Computed values

formula, case, functional, remark, result
clean Cu(111), "ordered monolayer of the phosphonic acid C2H7O3P (R-PO(OH)2 → RPO3H* + ½ H2, R = ethyl), grafting density 5.21 molecules/nm², 2 per simulation cell", BEEF-vdW on rev-vdW-DF2 geometries, this kind of calculation missed its lab check; such changes were mostly too negative, work function change upon coating -1.06 eV
adsorbate-free monoclinic HfO₂(-111) surface, "ordered monolayer of the thiol C10H5F17S (R-SH → RS* + H*, R = 1H,1H,2H,2H-perfluorodecyl, H* on a surface anion), grafting density 2.29 molecules/nm², 1 per simulation cell", rev-vdW-DF2, this kind of calculation missed its lab check; such changes were mostly too negative, "work function shift ΔΦ on coating (vacuum-level step, excluding band bending) -0.40 eV"
"α-Al₂O₃ (surface orientation (0001), no adsorbates)", "ordered monolayer of the phosphonic acid C6H6F9O3P (R-PO(OH)2 → RPO3H* + H*, R = 1H,1H,2H,2H-perfluorohexyl, H* on a surface anion), grafting density 2.04 molecules/nm², 2 per simulation cell", r2SCAN+rVV10 on rev-vdW-DF2 geometries, "this kind of calculation missed its lab check; such changes were mostly too negative; protons moved, so the layer isn't quite the equation's product; includes a rearrangement of the surface", "work function shift ΔΦ on coating (vacuum-level step, excluding band bending) 0.37 eV"